Calculated properties

KIrO2 in P63/mmc was studied in r²SCAN (remark: doubtful: two programs disagree under PBEsol), where its mean distance to the nearest neighbour equals 2.243 Å and its mean distance from the Ir site to its 6 nearest neighbours equals 2.101 Å.
Co4Al3Ge in P4/mmm (-3% biaxial strain in the (001) plane, other dimensions held) was studied in GGA-PBEsol, where its mean distance to the nearest neighbour equals 2.390 Å, its shortest distance from Co to its first shell of neighbours equals 2.383 Å and its longest distance from Co to its first shell of neighbours equals 2.873 Å.
c-Hf3N4 (uniaxial [110] strain of +3%, laterally clamped) was studied in HSE06, where its mean distance to the nearest neighbour equals 2.177 Å, its shortest distance from Hf to its first shell of neighbours equals 2.171 Å and its longest distance from Hf to its first shell of neighbours equals 2.623 Å.
Within r²SCAN, NbCuNi6 in Cmmm (-3% biaxial strain in the (001) plane, other dimensions held) is found to have a mean distance to the nearest neighbour of 2.442 Å, a shortest distance from Nb to its first shell of neighbours of 2.473 Å and a longest distance from Nb to its first shell of neighbours of 2.552 Å.
RuPdNi2 in P4/mmm (lattice fixed to that of MnPdNi2) was studied in r²SCAN, where its mean distance to the nearest neighbour equals 2.600 Å and its mean distance from the Ru site to its 12 nearest neighbours equals 2.603 Å.
Within r²SCAN, Cd4ZnS4Se in R3m (+3.6% biaxial strain in (0001), no Poisson relaxation) is found to have a mean distance to the nearest neighbour of 2.539 Å, a shortest distance from Zn to its first shell of neighbours of 2.358 Å and a longest distance from Zn to its first shell of neighbours of 2.578 Å.
ceria (CeO2) (+3% shear deformation between [001] and [110]) was studied in r²SCAN, where its mean distance to the nearest neighbour equals 2.324 Å, its shortest distance from Ce to its first shell of neighbours equals 2.324 Å and its longest distance from Ce to its first shell of neighbours equals 2.385 Å.
CoAl2 in Fm-3m (lattice fixed to that of PtAl2) was studied in r²SCAN, where its mean distance to the nearest neighbour equals 2.557 Å and its mean distance from the Co site to its 8 nearest neighbours equals 2.557 Å.
Hf2SnS4Se2 in P-3m1 (+5.4% shear deformation between [0001] and [1-100]) was studied in HSE06+D3, where its mean distance to the nearest neighbour equals 2.584 Å, its shortest distance from Hf to its first shell of neighbours equals 2.546 Å and its longest distance from Hf to its first shell of neighbours equals 2.549 Å.
Within r²SCAN, NbTa2 in Fd-3m (lattice fixed to that of ZrTa2) is found to have a mean distance to the nearest neighbour of 2.936 Å and a mean distance from the Nb site to its 16 nearest neighbours of 3.291 Å.
BaLaCuSe3 in Cmcm (lattice fixed to that of BaYCuSe3) was studied in HSE06, where its mean distance to the nearest neighbour equals 2.664 Å and its mean distance from the La site to its 6 nearest neighbours equals 2.928 Å.
RuNi3Si8 in Pm-3m (+2.4% biaxial strain in (001), no Poisson relaxation) was studied in r²SCAN, where its mean distance to the nearest neighbour equals 2.385 Å, its shortest distance from Ru to its first shell of neighbours equals 2.436 Å and its longest distance from Ru to its first shell of neighbours equals 2.436 Å.